| Crystal | Space group | Functional | Remark | Result |
|---|---|---|---|---|
| In2AlGaP2Sb2 | Cm | MGGAC | - | hole eff. mass (directional harmonic avg.) 0.248 m0 |
| TlGa3Al2P6 | P3m1 | LDA | - | hole eff. mass (directional harmonic avg.) 0.288 m0 |
| Mg2PbHgTe4 | P3m1 | LDA | doubtful | hole eff. mass (directional harmonic avg.) 0.727 m0 |
| Sr3Sc2O5Se | P4/mmm | GGA-PBEsol | doubtful | hole eff. mass (directional harmonic avg.) 0.979 m0 |
| LiTiPtIn | F-43m | MS-B86bl | - | hole eff. mass (directional harmonic avg.) 0.981 m0 |
| Na2PbGeCl6 | R3 | r²SCAN | - | hole eff. mass (directional harmonic avg.) 1.166 m0 |
| Al4PAs3 | Amm2 | GGA-PBEsol | - | hole eff. mass (directional harmonic avg.) 0.255 m0; isotropic shear modulus μ (Hill approximation) 40.91 GPa; VRH Young's modulus 104.0 GPa; ν_VRH 0.271; empirically predicted hardness HV 6.178 GPa |
| NaInH4 | Cmcm | r²SCAN | - | hole eff. mass (directional harmonic avg.) 1.007 m0 |
| ordered Si0.75Ge0.25N | Pm | LDA | - | hole eff. mass (directional harmonic avg.) 0.413 m0 |
| CsIrO2 | P-3m1 | GGA-PBEsol | doubtful | hole eff. mass (directional harmonic avg.) 1.457 m0 |
| PbSi6C7 | R3m | r²SCAN | - | hole eff. mass (directional harmonic avg.) 0.628 m0 |
| AsSb3Se4Te2 | R3m | LDA | doubtful: the gap is so narrow that the bands may be inverted | hole eff. mass (directional harmonic avg.) 0.272 m0 |
| ZrRhBi | F-43m | GGA-PBEsol | - | hole eff. mass (directional harmonic avg.) 0.371 m0; isotropic shear modulus μ (Hill approximation) 56.87 GPa; VRH Young's modulus 149.9 GPa; elastic tensor component C11 215.5 GPa; elastic tensor component C12 97.67 GPa |
| Ca2SnGeTe4 | P2/m | LDA | - | hole eff. mass (directional harmonic avg.) 0.371 m0; isotropic shear modulus μ (Hill approximation) 30.03 GPa; VRH Young's modulus 74.54 GPa; ν_VRH 0.241; longitudinal wave velocity of the polycrystalline aggregate 4.006 km s⁻¹ |
| Ca4Ga6O13 | I-43m | GGA-PBEsol | doubtful | hole eff. mass (directional harmonic avg.) 6.429 m0 |
| HgZn3Te3S | Cm | r²SCAN | - | hole eff. mass (directional harmonic avg.) 0.247 m0; mixing energy relative to HgZn3S4 and HgZn3Te4 in the Cm structure 40.94 meV atom⁻¹ |